{"formula": "Nb1 Si2", "sg": "Cmcm, no. 63", "xc": "r2SCAN-L", "theoretical E_gap [eV]": 0.0, "expt.": "Nb1 Si2 (phase not stated): band gap 0 eV (metallic, no gap)"}